First-principles data

formula  symmetry  case  method  remark  result
surface-fluorinated β-Ga2O3(010), 11.6 F nm⁻²  -  ligand transfer F* + AlH(CH3)2 → H* + AlF(CH3)2, which hands H to a top Ga atom (originally bonded to 3 F and 2 O), surface area of 1.37 nm² per cell  r2SCAN+rVV10  the surface is metastable, as it has a lower form  length of the new H-Ga bond in the product 1.51 Å
V_O point defect at the 180° DW on (010) in o-HfO2 (Pca2_1)  -  reversal of the tetragonal pattern with no offset of the polar layers, giving a local Pbca motif, +1 charge state, defect at (0.25, 0.75, 0.25) referred to the nonpolar parent lattice, oxygen site with 3-fold coordination, wall coverage of one defect per 53 Å²  r2SCAN on r2SCAN+rVV10 geometries  not checked against measurements; uncorrected for its images' field, which can attract the wall  binding energy to the wall (positive if they attract) 0.000 eV; size of its energy difference between the two domains 0.001 eV
gas-phase dissociation Et2S2 → CH3CHSSCH2CH3 + H  -  parent molecule: diethyl disulfide  CCSD(T)//ωB97X-D3(BJ)  not checked against measurements  bond dissociation energy at 0 K 4.00 eV
In-Ga-Zn oxide (amorphous, 1:1:4 metal atomic ratio)  -  O atom (bonded to 1 In and 3 Zn at 1.95 to 2.13 Å), no defects, quench #1  HSE06 on r2SCAN geometries  such values missed their lab check; a learned potential made the glass  quadrupole coupling C_Q of ¹⁷O -3.34 MHz
the gas-phase dissociative electron attachment e⁻ + TaHCl3 → TaHCl2⁻ + Cl  -  -  ωB97M-V//ωB97X-D3(BJ)  not checked against measurements; a ground state's spin is unsure  thermochemical threshold energy at 0 K 3.50 eV
gas-phase reaction AlMe2(NiPr2) → AlMe2(NHiPr) + propene  -  -  r2SCAN-D4//PBE0-D3(BJ)  not checked against measurements  reaction enthalpy at 298 K 57.4 kJ/mol
gaseous CoS2  -  name: cobalt disulfide  ωB97X-D3(BJ)  a ground state's spin is unsure  Hirshfeld charge on the Co atom 0.37 e; Hirshfeld charge on each S atom -0.19 e; Hirshfeld spin population on the Co atom 2.83; Hirshfeld spin population on each S atom 1.08
β-Si3N4  P63/m  Y on Si's site, net spin 2 μB at charge +1 and 1 μB at charge 0  DD-r2SCAN + one-dimensional multiphonon theory with HSE06 coupling  it has rearranged away from the named sites; from an extrapolated curve; such values missed their lab check badly, and real capture can be far faster  direct multiphonon capture cross-section at 300 K (hole capture at charge 0) 1.5e-15 cm²